Simulation summary

| Compound | Symmetry | Method | Result |
|---|---|---|---|
| Sr2RhPd3Sn4 | P-4m2, no. 115 | r²SCAN | plasma frequency ωp 4.64 eV; vF,rms 6.01 ×10⁵ m/s; ρ0λ product 14.4 ×10⁻¹⁶ Ω m²; minimum plasma frequency 3.07 eV; highest plasma frequency ωp in any direction 5.25 eV; ρλ along the most favorable axis 11.0 ×10⁻¹⁶ Ω m² |
| Ba13Mg2 | P-1, no. 2 | r²SCAN | K0 9 GPa |
| La2Mg4AgAu | Amm2, no. 38 | r²SCAN | distance between the nearest magnesium and gold atoms 2.79 Å; distance between the nearest magnesium and silver atoms 2.83 Å; distance between the nearest lanthanum and silver atoms 3.04 Å; distance between the nearest lanthanum and gold atoms 3.06 Å |
| NiRh2Zn | I-4m2 | r²SCAN | distance between the nearest nickel and rhodium atoms 2.61 Å; distance between the nearest rhodium and zinc atoms 2.61 Å |
| C22H10N8PtS8 | P-1 | r2SCAN+rVV10 | per-atom electron population of the occupied Pt(5d) states 8.7; barycentre of the filled part of the Pt 5d band referenced to the valence band edge Ev -3.29 eV; per-atom electron population of the occupied C(2p) states 2.6; barycentre of the filled part of the C 2p band referenced to the valence band edge Ev -5.70 eV; per-atom electron population of the occupied N(2p) states 3.4; barycentre of the filled part of the N 2p band referenced to the valence band edge Ev -4.59 eV |
| LaRuZnGa2 | P4/mmm, no. 123 | r²SCAN | elastic constant C11 256 GPa; elastic constant C12 24.1 GPa; elastic constant C13 22.1 GPa; elastic constant C33 231 GPa; elastic constant C44 16.6 GPa; elastic constant C66 19.4 GPa |
| Tl5Ti2Cl12 | C2, no. 5 | r2SCAN+U+rVV10 | mean Bader atomic volume of thallium 30.3 Å3; mean Bader atomic volume of titanium 9.1 Å3; mean Bader atomic volume of chlorine 29.5 Å3 |
| vanadium monosulfide (VS) | Cmcm, no. 63 | r²SCAN | conduction-band effective mass along c 0.63 m₀; effective electron mass in the a direction 6.4 m₀; me* along b 7.3 m₀ |